DFT results

Crystal & Case & Method & Remark & Result \\
\hline
amorphous SiO2 film surface with an areal OH density of 4.1/nm² & MoCl5 adsorbed on a full inhibitor layer of benzotriazole (bound by benzotriazole + OH* → C6H4N3* + H2O; 2.1 per nm²), A = 1.45 nm² per cell & optB88-vdW//r2SCAN+rVV10 & not checked against measurements; one patch of a glass that a learned potential made; the slab has a lower form & adsorption energy for molecular (undissociated) adsorption, negative if favourable -1.05 eV \\
gallium-doped tetragonal HfO2 (space group P42/nmc) with Ga on 18.8% of its cation sites and compensating vacancies on 4.69% of its O sites & zero external stress, random alloy modelled by one Hf26Ga6O61 SQS & HSE & not checked against measurements; the tetragonal cell is distorted, and is tetragonal only on average & min(a_pc, b_pc, c_pc) 5.042 Å; middle pseudocubic lattice parameter 5.073 Å; largest pseudocubic lattice parameter 5.162 Å \\
reaction TiBr4* + Al* → TiBr3* + AlBr* on Al-terminated γ-TiAl(110) & - & harmonic transition-state theory on RPBE//rev-vdW-DF2 & - & log10 of the forward rate constant in site⁻¹ s⁻¹ at 200 °C and unit coverages 11.0; log10 of the forward rate constant in site⁻¹ s⁻¹ at 300 °C and unit coverages 11.2; log10 of the forward rate constant in site⁻¹ s⁻¹ at 400 °C and unit coverages 11.4 \\
reaction CpH* → (Cp)* + H* on Rh(111) precovered with 7.9 CO per nm² & in-plane cell area 1.01 nm² & optB88-vdW//rev-vdW-DF2 & not checked against measurements & reaction energy at infinite separation of the adsorbed species -0.42 eV \\
product adduct of CH3OH and Si(NH2)(OSiH3)3 resulting from the gas-phase reaction between NH3 and Si(OCH3)(OSiH3)3 & singlet; second reactant: a molecular model of a methoxy group; surface modeled: silica & r2SCAN-D4//ωB97X-D3(BJ) & not checked against measurements & 298 K enthalpy referenced to the isolated reactants 18.5 kJ/mol \\
a shorted capacitor of tetragonal (P4mm) KNbO3 (001) between TiC(001) electrodes & 16 cation planes thick, ending in NbO2 below and KO above, rock-salt TiC strained to fit the film, abrupt single-domain model, polarized away from the top interface, at the interface that the polarization points toward & r2SCAN+rVV10 & not checked against measurements; the electrode is strained by up to 8.1% & N_contacts/A for Nb(film)–C(electrode) 6.3 per nm²; closest Nb(film)···C(electrode) contact 2.15 Å; mean contact distance between the film's niobium and the electrode's carbon atoms 2.15 Å; N_contacts/A for O(film)–Ti(electrode) 12.7 per nm²; closest O(film)···Ti(electrode) contact 2.18 Å; mean contact distance between the film's oxygen and the electrode's titanium atoms 2.20 Å \\
Ni(dmap)2 adsorbed on Ni/Si-terminated NiSi(111) precovered with 2.6 Si per nm² & 1.54 nm² cell, dmap: 1-dimethylamino-2-propoxide & rev-vdW-DF2 & this method missed its lab check on clean surfaces; an adsorbed state may be short-lived; it binds differently on the clean surface & change in E_ads with respect to the pristine surface (positive = less strongly bound) 0.72 eV \\
Al(CH3)3 adsorbed on Al-terminated θ-CuAl2(001) precovered with 1.6 dmap per nm² & 1.83 nm² cell, dmap: 1-dimethylamino-2-propoxide & optB88-vdW//rev-vdW-DF2 & the same calculation in rev-vdW-DF2 missed its lab check on clean surfaces & adsorption energy (negative values indicate binding) -1.13 eV \\